(10-10)-oriented TiAl2 surface in #194, 8.8 Å thick layer | HSE06 | work function 4.1 eV
InAlO3 in R3c, (11-20) surface, 7.7 Å film | PBEsol+D3(BJ) | calculated smallest direct gap 1.890 eV
RuIrCo3 in Imm2, (010) surface, 7.1 Å film | BEEF-vdW (remark: doubtful: it includes the strain energy of another functional's geometry) | surface energy 2.7 J/m2
(001)-oriented cadmium telluride surface in #59, 13.8 Å thick layer | PBEsol | work function 4.4 eV; vs experiment: CdTe (F-43m): work function = 5.7 eV (p-type, approximate value)